Crystal	Space group	System	Theory	Remark	Result	expt.
titanium nitride Ti2N	P42/mnm	anti-rutile-type structure	PBEsol	-	lattice constant a 4.903 Å; lattice constant c 3.003 Å	a = 4.946, c = 3.03 Å (β, TiO2 type)
layered hexagonal (held flat) GaN with Ca on 25% of the cation sites and Nb on 12.5% of the cation sites	-	stress-free, one quasi-random Ga30Ca12Nb6N48 cell	r2SCAN+rVV10	not checked against measurements	lattice constant a 3.542 Å; lattice constant c 4.614 Å	-
layered hexagonal (held flat) ZnO with Li on 16.7% of the cation sites and Y on 16.7% of the cation sites	-	stress-free, one quasi-random Zn32Li8Y8O48 cell	LDA	not checked against measurements	lattice constant a 3.448 Å; lattice constant c 4.468 Å	-
Si-doped polar orthorhombic Hf0.25Zr0.75O2 (Pca2₁) with Si on 3.12% of cation sites	-	stress-free, one quasi-random Zr24Hf7SiO64 cell	LDA	not checked against measurements	lattice constant a 5.213 Å; lattice constant b 4.991 Å; lattice constant c 5.012 Å	-
perovskite modification of KTaO3	-	(111) film at +2% biaxial strain, space group Cm, pseudocubic axes a ≤ b ≤ c	PBEsol	not checked against measurements	lattice constant a 4.020 Å; lattice constant b 4.020 Å; lattice constant c 4.026 Å; volume per formula unit 65.01 Å³; mean bond angle at the anions that join octahedra 176.0 degrees; largest deviation of a cell angle from 90° 1.3 degrees	-
BP	F-43m	-	r2SCAN	-	lattice constant a 4.535 Å	a = 4.53 Å (cubic)
rock-salt MgO with 4 Be for Mg in 16 formula units	-	one quasi-random cell, (111) film clamped to the lattice of VN, space group P1, pseudocubic axes a ≤ b ≤ c	PBEsol	not checked against measurements; for one orientation of the dopants; the film keeps a shear from its dopants' order	lattice constant a 4.092 Å; lattice constant b 4.109 Å; lattice constant c 4.189 Å	-
rock salt Zn0.67Mg0.33O with In on 12.5% of the cation sites and compensating vacancies on 6.25% of the cation sites	-	stress-free, one quasi-random Zn23Mg16In6O48 cell	PBEsol	not checked against measurements	lattice constant a 4.304 Å	-
perovskite BaTiO3 with 4 Ca for Ba and 4 Hf for Ti in 8 formula units	-	one quasi-random cell, stress-free, space group P1, pseudocubic axes a ≤ b ≤ c	r2SCAN+rVV10	not checked against measurements	lattice constant a 3.979 Å; lattice constant b 4.000 Å; lattice constant c 4.055 Å; volume per formula unit 64.54 Å³	-
Sb-substituted AlN in the layered hexagonal phase, kept flat, with Sb at 8.33% cation-site occupancy	-	stress-free, one quasi-random Al44Sb4N48 cell	r2SCAN+rVV10	not checked against measurements	lattice constant a 3.357 Å; lattice constant c 4.217 Å	-
Mg+Mo co-substituted rocksalt GaN (cation-site fractions: 25% Mg, 8.33% Mo)	-	stress-free, one quasi-random Ga32Mg12Mo4N48 cell	r2SCAN	not checked against measurements	lattice constant a 4.276 Å	-
hafnium oxide HfO2	Pca21	polar orthorhombic structure, axes b < c < a	r2SCAN	-	lattice constant a 5.237 Å; lattice constant b 5.026 Å; lattice constant c 5.052 Å	-
perovskite BaZrO3 with 2 Ga for Zr and 1 O vacancy in 8 formula units	-	lowest arrangement found, stress-free, space group Amm2, pseudocubic axes a ≤ b ≤ c	r2SCAN+rVV10	not checked against measurements; its symmetry isn't settled	lattice constant a 4.126 Å; lattice constant b 4.126 Å; lattice constant c 4.189 Å; volume per formula unit 71.33 Å³; mean bond angle at the anions that join octahedra 175.6 degrees	-
anatase TiO2 co-doped with 1 Zn and 2 Ta on Ti sites per 16 formula units	-	lowest arrangement found, stress-free, space group P-4m2, the ideal anatase cell's axes a ≤ b	r2SCAN+rVV10	not checked against measurements	lattice constant a 3.788 Å; lattice constant b 3.788 Å; lattice constant c 9.675 Å; volume per formula unit 34.71 Å³	-
Sr and Ge co-doped wurtzite AlN (25% and 25% of cation sites, respectively)	-	stress-free, one quasi-random Al24Sr12Ge12N48 cell	HSE06	not checked against measurements	lattice constant a 3.343 Å; lattice constant c 5.254 Å	-
zinc blende ZnO co-doped with 25% Li and 25% B on the cation sites	-	stress-free, one quasi-random Zn24Li12B12O48 cell	r2SCAN+rVV10	not checked against measurements	lattice constant a 4.297 Å	-
Ruddlesden–Popper (RP) compound Sr4Hf3O10	-	(001) film at 0% biaxial strain, space group P21/c, the ideal Ruddlesden-Popper cell's axes a ≤ b	PBEsol	not checked against measurements; the Ruddlesden-Popper cell can't hold tilts that may lower it	lattice constant a 4.079 Å; lattice constant b 4.079 Å; lattice constant c 28.902 Å; volume per formula unit 240.42 Å³; mean bond angle at the anions that join octahedra 157.7 degrees; largest deviation of a cell angle from 90° 0.3 degrees	-
(Bi, Na) co-doped BaZrO3 perovskite (1 Bi and 1 Na on Ba sites per 8 f.u.)	-	lowest arrangement found, stress-free, space group Pm, pseudocubic axes a ≤ b ≤ c	PBEsol	not checked against measurements	lattice constant a 4.147 Å; lattice constant b 4.178 Å; lattice constant c 4.180 Å; volume per formula unit 72.42 Å³; mean bond angle at the anions that join octahedra 168.9 degrees; largest deviation of a cell angle from 90° 0.3 degrees	-
Be+Ge co-substituted rocksalt GaN (cation-site fractions: 4.17% Be, 4.17% Ge)	-	stress-free, one quasi-random Ga44Be2Ge2N48 cell	r2SCAN	not checked against measurements	lattice constant a 4.216 Å	-
In-doped layered hexagonal ZnO with charge-compensating cation vacancies (In on 8.33%, vacancies on 4.17% of cation sites), layers held flat	-	stress-free, one quasi-random Zn42In4O48 cell	r2SCAN+rVV10	not checked against measurements	lattice constant a 3.437 Å; lattice constant c 4.479 Å	-
zinc blende Al0.67Sc0.33N with Si on 2.08% of the cation sites and C on 2.08% of the anion sites	-	stress-free, one quasi-random Al31Sc16SiCN47 cell	r2SCAN+rVV10	not checked against measurements	lattice constant a 4.530 Å	-
SrTiO3–SrHfO3 perovskite superlattice with (110) orientation	-	1 and 3 cation planes in turn, stress-free, space group P21, pseudocubic axes a ≤ b	PBEsol	not checked against measurements	lattice constant a 4.024 Å; lattice constant b 4.024 Å; lattice constant c 4.056 Å; volume per formula unit 65.67 Å³; mean bond angle at the anions that join octahedra 158.8 degrees; largest deviation of a cell angle from 90° 0.2 degrees	-
planar-constrained hexagonal h-GaN with 16.7% of the cations replaced by Zn and 16.7% by Ge	-	stress-free, one quasi-random Ga32Zn8Ge8N48 cell	r2SCAN+rVV10	not checked against measurements	lattice constant a 3.306 Å; lattice constant c 4.700 Å	-
Ti-doped polar orthorhombic Hf0.25Zr0.75O2 (Pca2₁) with Ti on 3.12% of cation sites	-	stress-free, one quasi-random Zr24Hf7TiO64 cell	PBEsol	not checked against measurements	lattice constant a 5.246 Å; lattice constant b 5.033 Å; lattice constant c 5.057 Å	-